DFT results

We ran PBEsol on AuAgC2N2S2 [Pmn21] and found that its ⟨dNN⟩ for Au is 2.040 angstrom.